DFT results

compound	symmetry	functional	shear modulus [GPa]	Young's modulus [GPa]
Pd6CuTe (palladium copper telluride)	C2/m	r²SCAN	38	105
La3In2Ga3O12	Ia-3d	r²SCAN	65	171
Sr-In compound Sr2In3	Fdd2	r²SCAN	22	54
ScZrTi2As2 (scandium zirconium titanium arsenide)	I4mm	r²SCAN	79	197
Mn5Ge (manganese germanide)	Cmmm	r²SCAN	50	123
Cu2GeHgS2Te2	C2	r²SCAN	25	66
HoNi2Ge2 (holmium nickel germanide)	I4/mmm	r²SCAN+rVV10	56	148
ScWC2 (scandium tungsten carbide)	R-3m	r²SCAN	196	474